Calculated properties

Formula & Space group & Case & Theory & Remark & Result \\
\hline
K₄Nb₈SiO₁₈(PO₄)₄ & P4̄m2, No. 115 & W-for-Nb substitution (W(Nb)), 4j position, fractional coordinates 0.31, 0, 0.3, at the defect's most favourable allowed chemical potentials & r2SCAN with HSE06 band edges & further charges may be stable; By its imaginary polar vibration the perfect crystal would distort at 0 K, and these numbers are for the undistorted form & formation energy (E_F = E_g/2) -1.10 eV \\
CuGaSe₂ (copper gallium selenide) & P3m1, No. 156 & - & r²SCAN & - & rms atomic displacement of copper per Cartesian direction at 0 K 0.054 angstrom; rms atomic displacement of gallium per Cartesian direction at 0 K 0.045 angstrom; rms atomic displacement of selenium per Cartesian direction at 0 K 0.043 angstrom \\